1. film of Sr(0001) on YOF(0001): r2SCAN+rVV10 shortest interfacial contact distance 2.65 Å, potential step due to the interface dipole 1.07 eV